According to HSE06@PBE, a sheet of ordered In0.75Ga0.25Se [#6] (2 layers) (remark: doubtful) has an E_vac − E_CBM of 4.3 eV.
At the PBEsol level, the (100) surface of As3 Ga1 In2 [#36] (12.3 Å film) shows an E_vac − E_CBM of 4.2 eV.
According to r²SCAN, the (010) surface of Cs2 F4 O2 W1 [#12] (12.3 Å film) has an E_vac − E_CBM of 3.2 eV.
According to LDA, a sheet of scandium(III) iodide (ScI3) [#148] (4 layers) has an E_vac − E_CBM of 4.4 eV.